Computed values

r²SCAN's bands with HSE06's correction to the gap (with spin-orbit coupling) predicts that rocksaline MgMoN$_2$ (temperature: 300, doping: 20) has a calculated band gap (+) or band overlap (−) with spin–orbit coupling of 1.24 eV. r²SCAN predicts that AgCuZnSiTe$_4$ in I-4 (temperature: 300, doping: 20) has a calculated band gap (+) or band overlap (−) with spin–orbit coupling of 0.31 eV.